{"compound": "hydroxylated wurtzite ZnO(0001) (5.6 bridging OH/nm²)", "system": "surface Zn atom (bonded to 3 O, and to C of the adsorbate; 1.0 Å below the adsorbate-free surface's top heavy atom) beside reacted GaEt3 (split into C4H10Ga (on O) and C2H5 (on Zn)), adsorbed at a surface density of 0.92 × 10¹⁴ per cm²", "method": "r2SCAN ΔSCF on r2SCAN+rVV10 geometries", "remark": "its lab check passed, but had no case like this; the slab has an unscreened polarization field; the slab's own field lowers the top's lines by roughly 0.2 eV against the substrate's; other products may be lower", "zinc 2p3/2 core-electron binding energy shift (ΔCEBE) from the same level in the substrate [eV]": -0.13, "Zn 2p3/2 XPS shift due to initial-state effects, measured from the substrate's own peak [eV]": 0.15}
{"compound": "clean InSb(110) surface", "system": "reaction GaCl(g) → GaCl* (adsorption of a growth species), 1.80 nm² slab cell", "method": "rev-vdW-DF2//r2SCAN+rVV10", "remark": "not checked against measurements", "energy of adsorption (negative when energetically favourable) [eV]": -1.03}
{"compound": "interstitial H near the interface of nitrided SiO2 on Si0.75Ge0.25(110) strained to Si", "system": "0.5 Å into the amorphous SiO2 from interface 1, bonded to 1 N at charge +1, bonded to 1 Si at charge -1, Fermi level at the VBM of Si0.75Ge0.25, against H2 molecules", "method": "r2SCAN", "remark": "one site in one model; not checked against measurements", "ΔH_f (q = +1) [eV]": 0.16, "ΔH_f (q = -1) [eV]": 1.62}
{"compound": "dissociation of adsorbed CH3CH(CH3)OH into adsorbed CH3C(CH3)OH and H on C6H6-precovered Mo(110) (1.7 C6H6 per nm²)", "system": "simulation cell of 1.75 nm² in the surface plane", "method": "harmonic transition-state theory on r2SCAN+rVV10//rev-vdW-DF2", "remark": "the same calculation in rev-vdW-DF2 missed its lab check on clean surfaces' barriers; may be too fast, as any rise to the separated fragments isn't counted", "log₁₀ of the forward rate constant k_f (s⁻¹) at 200 °C": 3.8, "log₁₀ of the forward rate constant k_f (s⁻¹) at 300 °C": 5.4, "log₁₀ of the forward rate constant k_f (s⁻¹) at 400 °C": 6.5}
{"compound": "CoSi (cobalt monosilicide)", "space_group": "P213", "system": "random distribution of interstitial nitrogen, 12.0 for every 100 sites of the host lattice, starting from ferromagnetic order", "method": "PBEsol", "remark": "not fully relaxed", "smallest nearest-neighbour separation between nitrogen atoms [Å]": 2.48, "minimum interatomic distance r_min for N-Co pairs [Å]": 1.79, "minimum interatomic distance r_min for N-Si pairs [Å]": 1.70, "smallest nearest-neighbour separation between cobalt atoms [Å]": 2.41, "minimum interatomic distance r_min for Co-Si pairs [Å]": 2.11, "smallest nearest-neighbour separation between silicon atoms [Å]": 2.45}
{"compound": "double-layer CaI2 with a 180° interlayer rotation and atomic planes stacked AbC CbA from bottom to top", "system": "sites labeled bottom to top, uppercase for anions and lowercase for cations", "method": "HSE06-D3(BJ) on r2SCAN+rVV10 geometries", "remark": "not checked against measurements; sensitive to the layer spacing, which this method didn't relax", "relative energy ΔE (reference: AbC AcB stacking) [meV per unit cell]": 109.84}
{"compound": "the reaction CH2OH* → HCHO* + H* on Si/Ti-terminated Ti5Si3(0001)", "method": "optB88-vdW//rev-vdW-DF2", "remark": "the same calculation in rev-vdW-DF2 missed its lab check; the program warned about an electronic state", "transition-state energy relative to the adsorbed reactant [eV]": 0.60}
{"compound": "gaseous Cu(acac)(PF3)", "system": "name: (acetylacetonato)(trifluorophosphine)copper", "method": "G0W0@ωB97X-D3(BJ)//ωB97X-D3(BJ)", "remark": "not checked against measurements", "electron binding energy of occupied level 7, numbered downward from the highest with degenerate levels taken together [eV]": 10.9, "electron binding energy of occupied level 8, numbered downward from the highest with degenerate levels taken together [eV]": 12.3, "electron binding energy of occupied level 9, numbered downward from the highest with degenerate levels taken together [eV]": 12.9, "electron binding energy of occupied level 10, numbered downward from the highest with degenerate levels taken together [eV]": 13.6, "electron binding energy of occupied level 11, numbered downward from the highest with degenerate levels taken together [eV]": 13.7, "electron binding energy of occupied level 12, numbered downward from the highest with degenerate levels taken together [eV]": 14.1}
{"compound": "AlSc", "space_group": "Pm-3m", "system": "diffusion of interstitial B, highest saddle point for 3D diffusion, B coordinated by 3 Al and 2 Sc, host Al displaced from lattice sites", "method": "r2SCAN", "remark": "rough, from a coarse k-mesh", "relaxation volume ΔV_rel [Å3]": 13.9}
{"compound": "amorphous In-Ga-Zn oxide (In:Ga:Zn = 1:1:2)", "system": "Ga atom (neighbours O at 1.83, 1.85, 1.88 and 1.91 Å; nearest metal Zn at 3.17 Å; 4.55 Å from the defect) at an O vacancy holding one H (charge 0; as H on metal; the missing O was bonded to 2 Ga and 1 Zn; nearest metals Ga at 1.5 Å, Zn at 2.0 Å, In at 3.0 Å, Zn at 3.2 Å and Zn at 3.3 Å)", "method": "r2SCAN", "remark": "not checked against measurements; a learned potential made the glass; this method's Ga and In couplings were 30 to 70% too small in two measured radicals; the isotropic part lacks core polarization; this form is never the stable one in HSE06", "isotropic hyperfine parameter for ⁶⁹Ga [MHz]": 128, "⁶⁹Ga principal hyperfine coupling (smallest in magnitude) [MHz]": 124, "intermediate-magnitude principal component of the gallium-69 hyperfine interaction [MHz]": 124, "largest-magnitude principal value of the ⁶⁹Ga hyperfine tensor [MHz]": 136}
{"compound": "transfer of one iodine atom from CH3CH2I* to the surface, leaving C2H5*, on Ir(111) initially covered with 1.9 Cp rings/nm²", "system": "simulation cell of 1.61 nm² in the surface plane", "method": "r2SCAN+rVV10//rev-vdW-DF2", "remark": "the same calculation in rev-vdW-DF2 missed its lab check on clean surfaces' barriers; the layer has a lower arrangement that the search missed; further bonds break past the saddle", "transition-state energy relative to the adsorbed reactant [eV]": 0.28, "activation energy of the reverse reaction from the separately adsorbed products [eV]": 1.84}
{"compound": "amorphous In-Ga-Zn oxide (In:Ga:Zn = 2:3:1)", "system": "O atom (bonded to 1 In, 1 Ga and 1 Zn at 1.84 to 2.09 Å), defect-free, quenched sample 7", "method": "r2SCAN with semicore states", "remark": "such values missed their lab check; a learned potential made the glass", "C_Q(¹⁷O) [MHz]": 4.44}
{"compound": "β-gallia", "system": "substitutional Sr on the Ga site, octahedral Ga site, -1 charge state, free-carrier scattering neglected, defect concentration 1×10²⁰ cm⁻³", "method": "r2SCAN + T-matrix and Boltzmann transport", "remark": "this method missed its lab check on dopants that give free carriers", "mode-averaged phonon scattering rate at 1.5 THz due solely to defect-induced mass disorder [ns⁻¹]": 0.030, "mode-averaged phonon scattering rate at 2 THz due solely to defect-induced mass disorder [ns⁻¹]": 0.12, "mode-averaged phonon scattering rate at 3 THz due solely to defect-induced mass disorder [ns⁻¹]": 0.76, "mode-averaged phonon scattering rate at 4 THz due solely to defect-induced mass disorder [ns⁻¹]": 5.1, "mode-averaged phonon scattering rate at 6 THz due solely to defect-induced mass disorder [ns⁻¹]": 4.1}
{"compound": "α-cristobalite SiO2 (101) with silanol number α_OH = 4.9 nm⁻² (single silanols)", "system": "O atom (in ClHO2V; bonded to V) of the adsorbed product of the step O-VOCl2* + H2O → O-VOCl(OH)* + HCl (earlier: VOCl3 binds at O-H and loses Cl as HCl), adsorbed at a surface density of 0.61 × 10¹⁴ per cm²", "method": "PBEsol ΔSCF on r2SCAN+rVV10 geometries", "remark": "its lab check passed, but had no case like this; the product may have lower forms", "O 1s core ionization energy (relative to the vacuum level of the surface with no adsorbate, calibrated using one experimental peak) [eV]": 537.20, "oxygen 1s core-electron binding energy shift (ΔCEBE) from the same level in the substrate [eV]": -0.74}
{"compound": "ordered In0.5Al0.5P", "space_group": "P-4m2", "system": "substitutional Mn on the In site", "method": "r2SCAN", "r_min(Mn–P), charge state q = +1 [Å]": 2.38, "displacement of Mn from the lattice site in charge state +1 [Å]": 0.01, "r_min(Mn–P), charge state q = 0 [Å]": 2.38, "displacement of Mn from the lattice site in charge state 0 [Å]": 0.01, "r_min(Mn–P), charge state q = -1 [Å]": 2.44, "displacement of Mn from the lattice site in charge state -1 [Å]": 0.01}
{"compound": "wurtzite AlN", "space_group": "P63mc", "system": "S on N's site next to Sc on Al's site, charge +1, atom: Al with 3 N at 1.85 to 1.86 Å and 1 S at 2.20 Å, 2.2 Å from the defect", "method": "r2SCAN ΔSCF", "remark": "such values missed their lab check, which had only other elements", "Al 2p BE shift vs. pristine crystal [eV]": 0.63, "initial-state contribution to the Al 2p core-level shift relative to the perfect crystal [eV]": 0.72, "ΔE_B(Al 2p) due to final-state effects (vs. the pristine host) [eV]": -0.09}
{"compound": "HfO2:Al,Y (antipolar Pbca, Al = 3.12% of cations, Y = 3.12% of cations, compensating V_O = 1.56% of O sites)", "system": "zero external stress, random alloy modelled by one Hf30AlYO63 SQS", "method": "r2SCAN", "remark": "not checked against measurements", "shortest edge length of the pseudo-cubic unit cell [Å]": 5.012, "b_pc (a_pc ≤ b_pc ≤ c_pc) [Å]": 5.073, "largest of the three pseudocubic cell lengths [Å]": 5.224}
{"compound": "magnesium aluminum oxide spinel", "system": "substitutional Be on the Mg site", "method": "r2SCAN with HSE06 band edges + a polaron self-interaction correction", "remark": "such peaks were too low in GaN", "peak emission energy E_em for electron capture at charge +1 (if radiative) [eV]": 4.27}
{"compound": "InGaZnO4 (amorphous, quench rate = 270 K/ps)", "system": "metal with the most spin at an O vacancy holding one H (charge 0; with one electron trapped on metals)", "method": "HSE06 on r2SCAN geometries", "remark": "not checked against measurements; a learned potential made the glass; this method's Ga and In couplings were 30 to 70% too small in two measured radicals; the isotropic part lacks core polarization; such forms are almost never the stable ones; some sites may ionize in a larger cell; some sites aren't minima in HSE06; some sites have a separate and much higher structure than the next lower charge's", "A_iso for ¹¹⁵In (mean, 15 In sites) [MHz]": 5640, "minimum isotropic ¹¹⁵In hyperfine coupling constant among 15 sites where that atom is In [MHz]": 3045, "maximum isotropic ¹¹⁵In hyperfine coupling constant among 15 sites where that atom is In [MHz]": 7475, "1σ of the isotropic ¹¹⁵In HFC over 15 sites where that metal is In [MHz]": 1486, "¹¹⁵In Fermi-contact hyperfine coupling, mean of the 5 sites with 3 bonded O [MHz]": 5633, "¹¹⁵In Fermi-contact hyperfine coupling, mean of the 6 sites with 4 bonded O [MHz]": 6380}
{"compound": "one Ar atom on free-standing graphene with a 16-atom hole (four rings, fused as in pyrene) whose 10 rim atoms are replaced by O", "method": "RPBE-D3(0) on r2SCAN+rVV10 geometries", "remark": "r2SCAN+rVV10 missed its lab check on the few such cases measured", "physical adsorption energy (negative = energetically favorable) [eV]": -0.079}
{"compound": "the reaction SiHCl3* → SiCl3* + H* on Si-terminated tetragonal MoSi2(112) precovered with 5.6 I per nm²", "system": "1.24 nm² cell", "method": "harmonic transition-state theory on RPBE//rev-vdW-DF2", "remark": "the barrier may be too high, as the path starts above the reactants' lowest state; the surface itself rearranges; the layer rearranges into a higher form than its reference, and a lower one may exist; the search may have missed a lower arrangement of the layer; may be too fast, as any rise to the separated fragments isn't counted", "log10 γ (reaction probability per gas-phase collision with the surface, no blocking by the layer, 300 °C)": -36.0}
{"compound": "first intermediate in the aqueous cleavage of the Si-C bond of Si(OH)3-CH3 (a cluster model of a low-k organosilicate) by acid hydrolysis with H3O⁺", "system": "4 further explicit waters, etchant at 1 mol/L, dissociative path; at this point: with the bond broken and nothing in its place", "method": "ωB97M-V/SMD//B3LYP-D4", "IAO charge on the central Si atom [e]": 1.98, "net atomic charge of the leaving C from IAO population analysis [e]": -0.69}
{"compound": "amorphous Ta2O5 surface bearing 4.7 OH per square nanometer", "system": "etch step *Ta + *OH + HCl(g) + H2O(g) → *Ta-Cl + H2O(g) + H2O(g) (HCl turning OH into H2O, with H2O as the proton's relay), site Ta initially bonded to O at 1.90, 1.90, 1.90, 2.04, 2.09 and 2.10 Å, 1.27 nm² cell", "method": "rev-vdW-DF2//r2SCAN+rVV10", "remark": "not checked against measurements; one patch of a glass that a learned potential made; the surface is metastable, as it has a lower form", "ΔE_ads of the co-adsorbed reactant pair (negative if favorable) [eV]": -1.13, "reaction energy ΔE_r (free reactants → free products) [eV]": 0.70, "reaction energy E_rxn (separated reactants to separated products, best of the sites sampled) [eV]": -0.41, "energy of reaction from infinitely separated reactants to surface-bound products prior to desorption [eV]": -1.06}
{"compound": "AlAs (aluminium arsenide)", "space_group": "F-43m", "system": "Al primary knock-on atom (PKA), single 11.9 eV recoil event in a 144-atom cell at 0 K, 4-fold As coordination, launched ~3° from [110] and 38° from the vector to a bonded neighbour, initial line of flight passing 0.2 Å from the Al atom 4.0 Å ahead", "method": "HSE06 on r2SCAN geometries", "remark": "not checked against measurements", "trajectory's peak potential energy above that of the defect-free crystal [eV]": 10.55}